{"compound": "Sn2PbSeTe2", "space_group": "P3m1", "system": "(11-20) surface, 8.8 Å film", "method": "HSE06@PBE", "E_vac − E_VBM [eV]": 4.72}
{"compound": "MgCdO2", "space_group": "P4/mmm", "system": "(110) surface, 11.5 Å film", "method": "GGA-PBE", "E_vac − E_VBM [eV]": 4.19}
{"compound": "orthorhombic BAl2P2As(1 0 0) surface", "space_group": "Imm2", "system": "film 7.3 angstroms in thickness", "method": "GGA-PBE", "E_vac − E_VBM [eV]": 5.53}
{"compound": "HfSeS", "space_group": "P3m1", "system": "sheet, 2 layers", "method": "DFT-LDA", "E_vac − E_VBM [eV]": 5.87}
{"compound": "hexagonal Si2CGe(11-20) surface", "space_group": "P63mc", "system": "film 3.4 angstroms in thickness", "method": "optB88-vdW", "E_vac − E_VBM [eV]": 4.46}
{"compound": "ZrO2", "system": "(010) film, about 8 Å thick, with W for the outermost Zr", "method": "GGA-PBEsol", "E_vac − E_VBM [eV]": 5.56}
{"compound": "LiCuClBr", "space_group": "P3m1", "system": "(11-20) surface, 9.7 Å film", "method": "WC", "E_vac − E_VBM [eV]": 4.56}
{"compound": "orthorhombic Al2ScLaO6(1 0 0) surface", "space_group": "Imm2", "system": "film 10.7 angstroms in thickness", "method": "DFT-LDA", "remark": "doubtful: the cells may differ in a second way, such as a distortion that only some of them made, so their differences needn't come from the stated change", "E_vac − E_VBM [eV]": 5.89}
{"compound": "cubic LiI(1 1 0) surface", "space_group": "Fm-3m", "system": "film 4.3 angstroms in thickness", "method": "GGA-PBE", "E_vac − E_VBM [eV]": 6.11, "measured": "LiI (Fm-3m): ionisation energy 7.3 eV (photoemission threshold)"}
{"compound": "YSc2N3", "space_group": "Immm", "system": "(010) surface, 9.4 Å film", "method": "HSE06 hybrid DFT", "E_vac − E_VBM [eV]": 3.89}
{"compound": "trigonal GaInSeTe", "space_group": "P3m1", "system": "ultrathin sheet, number of layers: 2", "method": "r2SCAN meta-GGA", "E_vac − E_VBM [eV]": 5.25}
{"compound": "InGaPAs", "space_group": "P3m1", "system": "(11-20) surface, 6.2 Å film", "method": "PBE+D3", "E_vac − E_VBM [eV]": 5.39}